With r²SCAN, we obtain for Al<sub>3</sub>AuTa<sub>2</sub> (P6<sub>3</sub>/mmc) an absorption cross section per particle volume (C<sub>abs</sub>/V) for a small sphere immersed in water, 400 to 700 nm of 11 μm²/μm³ and an absorption cross section per particle volume (C<sub>abs</sub>/V) for a small sphere immersed in water, 700 to 1350 nm of 4.6 μm²/μm³.
Experiment gives AlO3H3 (gibbsite, P21/c) a density of 2.43 g/cm³. Experiment gives AlO3H3 (phase not stated) a bulk modulus of 49 GPa. With r²SCAN, we obtain for AlO<sub>3</sub>H<sub>3</sub> (P2<sub>1</sub>2<sub>1</sub>2<sub>1</sub>) a rigidity modulus of 93.6 GPa, a modulus of elasticity in tension of 214 GPa, a negative ratio of transverse to axial strain of 0.14, a volumetric mass density of 2.77 g/cm³, a bulk modulus (K) of 99.4 GPa and a Ranganathan–Ostoja-Starzewski anisotropy index of 0.15.
With r²SCAN + spin-orbit coupling, we obtain for C18H18AuN6NaO2S6 (P-1) a valence-band spin-splitting energy of 0.00 meV, a valence-band spin-splitting coefficient α of 0.00 eV Å, a conduction-band spin splitting of 0.00 meV and a linear spin-splitting coefficient of the conduction band of 0.00 eV Å.
Calculations on Al<sub>2</sub>PbSi<sub>2</sub>O<sub>8</sub> (C2/c) with HSE yield a calculated minimum direct energy gap of 5.97 eV, a calculated band gap including spin-orbit coupling of 5.41 eV and a calculated smallest direct gap including spin–orbit coupling (SOC) of 5.42 eV.
With r²SCAN+U+rVV10, we obtain for Mn<sub>3</sub>Na<sub>6</sub>Br<sub>14</sub> (P3) a 3d-projected electron count per Mn site in the occupied bands of 5.2, a centre of gravity of the occupied Mn 3d states with respect to the top of the valence band of -3.16 eV, a 4p-projected electron count per Br site in the occupied bands of 5.6 and a centre of gravity of the occupied Br 4p states with respect to the top of the valence band of -1.47 eV.
Calculations on Cu<sub>5</sub>LiF<sub>12</sub> (Cmmm) with r²SCAN yield a total magnetic moment per atom of 0.3 μB per atom.
Calculations on UMgBa<sub>3</sub>S<sub>6</sub> (R-3c) with r²SCAN+rVV10 yield a total magnetic moment per atom of 0.2 μB per atom.
Calculations on AlZnPtNi (P4mm) with r²SCAN yield a Drude plasma energy ħΩ_p of 6.00 eV, a root mean square (RMS) electron velocity on the Fermi surface of 6.72 ×10⁵ m/s, a resistivity–mean free path product (ρλ) of 10.5 ×10⁻¹⁶ Ω m², a ħω_p,min of 5.30 eV, a largest intraband plasma frequency of 7.19 eV and a resistivity × MFP along the best axis of 8.47 ×10⁻¹⁶ Ω m².
With r²SCAN, we obtain for Pd<sub>2</sub>MgCa<sub>3</sub> (Immm) a C<sub>11</sub> of 55.0 GPa, a C<sub>12</sub> of 36.2 GPa, a C<sub>13</sub> of 35.1 GPa, a C<sub>22</sub> of 58.5 GPa, a C<sub>23</sub> of 29.6 GPa and a C<sub>33</sub> of 77.6 GPa.
Calculations on ZnTi<sub>2</sub>Hf<sub>3</sub> (Cmmm) with r²SCAN yield a D(E<sub>F</sub>) of 0.91 per eV per atom.
With r²SCAN, we obtain for Al<sub>5</sub>Cu<sub>3</sub>Ca<sub>2</sub> (Ibam) an unscreened Drude plasma energy of 5.01 eV, a lowest unscreened intraband plasma energy over electric-field directions of 4.62 eV, a first (lowest) plasmon energy of 13.39 eV, a localized surface plasmon resonance quality factor −ε<sub>1</sub>/ε<sub>2</sub> at 633 nm of 0.89, a solar absorptance at zero transmittance of 31 % and a fraction of daylight transmitted by a 10-nm-thick film of 38 %.
Calculations on Sn<sub>4</sub>IrNi<sub>3</sub>La<sub>2</sub> (P-4m2) with r²SCAN yield a 5d-projected electron count per La site in the occupied bands of 2.2, a barycentre of the filled part of the La 5d band referenced to the Fermi energy of -2.44 eV, a 4f-projected electron count per La site in the occupied bands of 0.2, a barycentre of the filled part of the La 4f band referenced to the Fermi energy of -1.68 eV, a 3d-projected electron count per Ni site in the occupied bands of 8.9 and a barycentre of the filled part of the Ni 3d band referenced to the Fermi energy of -1.88 eV.